First-principles data

At the HSE level, an O vacancy with added H near the interface of SiO2 on the polar faces of 4H-SiC (2.6 Å into the amorphous SiO2 from interface 1, the Si face, (0001), of 4H-SiC against SiO2) (remark: one site in one model; the passivant doesn't stay bonded at the defect; not checked against measurements) shows a binding energy (positive if bound) relative to interstitial H 4.1 Å into the amorphous SiO2 (Fermi level at the VBM of 4H-SiC) of -0.39 eV, a binding energy (positive if bound) relative to interstitial H 4.1 Å into the amorphous SiO2 (Fermi level at mid-gap of 4H-SiC) of 1.03 eV and a binding energy (positive if bound) relative to interstitial H 4.1 Å into the amorphous SiO2 (Fermi level at the CBM of 4H-SiC) of 1.71 eV. At the r2SCAN ΔSCF on r2SCAN+rVV10 geometries level, a C atom (in C2H5; bonded to 2 H and C, and to 3 Ta of the surface) of reacted GaEt3 (split into C2H5Ga (on Ta), C2H5 (on Ta), C2H4 (on Ta) and H (on Ta)) on clean Ta(110) (coverage 0.81 × 10¹⁴ cm⁻²) (remark: its lab check passed, but had no case like this; other products may be lower) shows a BE(C 1s) relative to the Fermi edge with single-line experimental calibration of 284.71 eV.